Computed values

crystal; space group; system; theory; ρ(300 K) [micro-ohm cm]
intermetallic MgPt2Ga; I4/mmm; -; DFT-r2SCAN; 6
ZrPtIn5; P4/mmm; -; DFT-r2SCAN; 53
Zr3HfN4 (zirconium hafnium nitride); Pmm2; -; DFT-r2SCAN; 20
intermetallic Sr2PdGa3; P-6m2; -; DFT-r2SCAN; 31
Mg2AlSi (magnesium aluminum silicide); Amm2; at the lattice parameters of Mg2GaSi; DFT-PBEsol; 14
intermetallic Ag3Zn; Pm-3m; -; DFT-r2SCAN; 5
LaAg2SnGe (lanthanum silver tin germanide); I4mm; -; DFT-PBEsol; 19
CaScS2 (calcium scandium sulfide); P63/mmc; -; DFT-PBEsol; 27